DFT results

Q: What does RPBE give for Pm2YSi2 (space group P4/mbm, No. 127) (compare: mixture) (remark: 4f moments left out)?
A: The largest moment on an atom in RPBE is 0.00 μB.